Calculated properties

compound & space group & system & functional & remark & result \\
\hline
beta-tungsten & - & under uniaxial strain of +1% in the [111] direction & r2SCAN meta-GGA & - & E_strained − E_unstrained 1.468 meV per atom; axial stress under uniaxial loading (tensile positive) 2.837 GPa \\
C10H10O2S2 & C2/c & -0.75% biaxial strain parallel to (010) & rVV10 & - & E_strained − E_unstrained 0.131 meV per atom; average in-plane stress (σ_xx + σ_yy)/2 (tensile > 0) -0.281 GPa \\
Sc4Ni6SiGe & P-3m1 & +1.6% uniaxial strain along [11-20] & MACE-MPA-0 (machine-learned potential) & - & E_strained − E_unstrained 1.967 meV per atom; axial stress under uniaxial loading (tensile positive) 2.755 GPa \\
GaCe & Cmcm & biaxially strained by +2% in the (001) plane, cell otherwise fixed & PET-OMat-S (machine-learned potential) & - & E_strained − E_unstrained 7.845 meV per atom; average in-plane stress (σ_xx + σ_yy)/2 (tensile > 0) 2.311 GPa \\
Pd2GdSi2 & I4/mmm & uniaxial strain ∥ [001]: -4.5%, transverse dimensions constant & CHGNet 0.3.0 (machine-learned potential) & - & E_strained − E_unstrained 18.75 meV per atom; axial stress under uniaxial loading (tensile positive) -8.658 GPa \\
RhRbCs3O4 & Cm & applied [010]–[100] shear of +5.4% & PET-OMat-S (machine-learned potential) & - & E_strained − E_unstrained 1.386 meV per atom; shear stress 0.314 GPa \\
ordered chalcopyrite zinc tin phosphide & - & +1% biaxial strain parallel to (110) & SG4 & - & E_strained − E_unstrained 1.966 meV per atom; average in-plane stress (σ_xx + σ_yy)/2 (tensile > 0) 1.482 GPa \\
CrNbMo2W2C6 & Cm & -2.4% biaxial strain parallel to (001) & r2SCAN meta-GGA & doubtful & E_strained − E_unstrained 29.21 meV per atom \\
cesium diuranate (Cs2U2O7) & C2/m & +0.75% biaxial strain parallel to (001) & vdW-DF2 & - & E_strained − E_unstrained 1.131 meV per atom; average in-plane stress (σ_xx + σ_yy)/2 (tensile > 0) 1.221 GPa \\
aluminum telluride (Al2Te3) & I41md & under uniaxial strain of +1.2% in the [110] direction & r2SCAN meta-GGA & - & E_strained − E_unstrained 0.287 meV per atom; axial stress under uniaxial loading (tensile positive) 0.227 GPa \\
wurtzite GaAs & P63mc & -1.5% biaxial strain in the (11-20) plane & GFN1-xTB (tight binding) & - & E_strained − E_unstrained 3.752 meV per atom; average in-plane stress (σ_xx + σ_yy)/2 (tensile > 0) -1.686 GPa \\
PbPd7P2 & I4/mmm & +1.2% biaxial strain parallel to (001) & DFT (PBEsol) & - & E_strained − E_unstrained 4.015 meV per atom; average in-plane stress (σ_xx + σ_yy)/2 (tensile > 0) 3.381 GPa \\
NiCo2Ir12 & I4/m & biaxially strained by +1.6% in the (001) plane, cell otherwise fixed & r2SCAN meta-GGA & doubtful & E_strained − E_unstrained 15.79 meV per atom; average in-plane stress (σ_xx + σ_yy)/2 (tensile > 0) 11.21 GPa \\
AlCo5 & P-62m & -1% biaxial strain parallel to (0001) & DFT (PBEsol) & - & E_strained − E_unstrained 3.319 meV per atom; average in-plane stress (σ_xx + σ_yy)/2 (tensile > 0) -4.831 GPa \\
Zn3Cd3S2Se4 & Pm & +1.6% biaxial strain parallel to (001) & PET-MAD-S 1.6 (machine-learned potential) & - & E_strained − E_unstrained 3.874 meV per atom; average in-plane stress (σ_xx + σ_yy)/2 (tensile > 0) 1.565 GPa \\
NiCo2NbSi5 & P3m1 & under uniaxial strain of +1.5% in the [1-100] direction & GFN1-xTB (tight binding) & - & E_strained − E_unstrained 0.971 meV per atom; axial stress under uniaxial loading (tensile positive) 1.538 GPa \\
Cu2Mg2Ba3As4 & P-3m1 & under uniaxial strain of +1% in the [11-20] direction & PET-OMAD-S (machine-learned potential) & - & E_strained − E_unstrained 0.633 meV per atom; axial stress under uniaxial loading (tensile positive) 0.802 GPa \\
monoclinic aluminum niobate & - & applied [100]–[010] shear of +1.5% & r2SCAN meta-GGA & - & E_strained − E_unstrained 0.528 meV per atom; shear stress 0.960 GPa \\
Hf2Ir2Co2InGa & P-4m2 & +2% biaxial strain in the (001) plane, other dimensions held & PET-OMat-S (machine-learned potential) & - & E_strained − E_unstrained 14.28 meV per atom; average in-plane stress (σ_xx + σ_yy)/2 (tensile > 0) 6.941 GPa \\
15R-silicon carbide & R3m & under uniaxial strain of +0.8% in the [1-100] direction & PET-OMAD-S (machine-learned potential) & - & E_strained − E_unstrained 0.940 meV per atom; axial stress under uniaxial loading (tensile positive) 3.571 GPa \\
In7P2As3Sb2 & R3m & uniaxial strain ∥ [0001]: +1.5%, transverse dimensions constant & r2SCAN meta-GGA & - & E_strained − E_unstrained 2.135 meV per atom; axial stress under uniaxial loading (tensile positive) 1.552 GPa \\
SnCo4U & F-43m & under uniaxial strain of +1% in the [111] direction & PET-OMat-S (machine-learned potential) & - & E_strained − E_unstrained 0.655 meV per atom; axial stress under uniaxial loading (tensile positive) 1.547 GPa \\
Cu4KRbCl4I2 & Pm & +4.5% biaxial strain parallel to (100) & r2SCAN meta-GGA & - & E_strained − E_unstrained 4.779 meV per atom; average in-plane stress (σ_xx + σ_yy)/2 (tensile > 0) 0.597 GPa \\
PbSi5 & Fmm2 & under uniaxial strain of -3% in the [100] direction & SevenNet-0 (machine-learned potential) & doubtful: it relaxed to a cell whose proportions differ from the given one's by over 8% & E_strained − E_unstrained 4.631 meV per atom; axial stress under uniaxial loading (tensile positive) -1.865 GPa \\
Mg6SnO8 & Fm-3m & +1.5% biaxial strain in the (001) plane, other dimensions held & rigid-ion Morse (force field) & - & E_strained − E_unstrained 4.290 meV per atom; average in-plane stress (σ_xx + σ_yy)/2 (tensile > 0) 4.120 GPa \\
gold(III) chloride (AuCl3) & P21/c & biaxially strained by +3% in the (001) plane, cell otherwise fixed & r2SCAN+D3(BJ) & - & E_strained − E_unstrained 2.414 meV per atom; average in-plane stress (σ_xx + σ_yy)/2 (tensile > 0) 0.645 GPa \\
CoZrSi & Pnma & +3% biaxial strain parallel to (100) & PET-OMAD-S (machine-learned potential) & - & E_strained − E_unstrained 23.34 meV per atom; average in-plane stress (σ_xx + σ_yy)/2 (tensile > 0) 8.498 GPa \\
Sr2TeSeV4O16 & C2/m & under uniaxial strain of +1.5% in the [100] direction & DFT (PBEsol) & - & E_strained − E_unstrained 0.391 meV per atom; axial stress under uniaxial loading (tensile positive) 0.824 GPa \\
B-Ta2O5 & C2/c & +0.5% biaxial strain in the (001) plane & r2SCAN meta-GGA & - & E_strained − E_unstrained 0.437 meV per atom; average in-plane stress (σ_xx + σ_yy)/2 (tensile > 0) 1.442 GPa \\
wurtzite-stannite SnHgAg2Se4 & - & under uniaxial strain of +2% in the [001] direction & MACE-MPA-0 (machine-learned potential) & - & E_strained − E_unstrained 1.831 meV per atom; axial stress under uniaxial loading (tensile positive) 1.014 GPa \\
Al5NiAgBa & C2/m & under uniaxial strain of +0.75% in the [010] direction & PET-MAD-S 1.6 (machine-learned potential) & - & E_strained − E_unstrained 0.342 meV per atom; axial stress under uniaxial loading (tensile positive) 0.757 GPa \\
Ag12CuAu & Cmmm & -1% uniaxial strain along [100] & EAM (force field) & - & E_strained − E_unstrained 0.262 meV per atom; axial stress under uniaxial loading (tensile positive) -0.499 GPa \\